Compound; Symmetry; System; Method; Remark; Result
cubic Al3GaP4; P-43m; Co-for-Ga substitution, an ordered alloy; r2SCAN; this charge state isn't settled; "nearest-neighbour Co–P distance, charge state 0 2.26 Å; displacement of Co from the lattice site in charge state 0 0.00 Å"
InAl3P4; P-43m; interstitial Co, an ordered alloy; HSE06; -; "nearest-neighbour Co–P distance, charge state +2 2.35 Å; nearest-neighbour Co–P distance, charge state +1 2.36 Å; nearest-neighbour Co–P distance, charge state 0 2.28 Å"